orthorhombic Ir5Cr2V (Immm, orthorhombic) by DFT-r2SCAN -> plasma energy 5.46 eV, root-mean-square Fermi velocity 4.87 ×10⁵ m/s, ρ0λ product 9.07 ×10⁻¹⁶ Ω m², minimum unscreened plasma frequency 5.20 eV, ωp,max 5.84 eV, resistivity scaling figure of merit ρλ for the best axis 8.08 ×10⁻¹⁶ Ω m²